Q: What does r²SCAN give for Hf2MgSc9 [P4/mmm, tetragonal]?
A: The bulk modulus B is 60 GPa.

Task: estimate the r2SCAN+rVV10 result for At2Te2Zr [P-1, triclinic].
Answer: Te–Te nearest-neighbor distance 2.70 angstrom, dNN(Zr–Te) 2.96 angstrom and dNN(Zr–At) 3.05 angstrom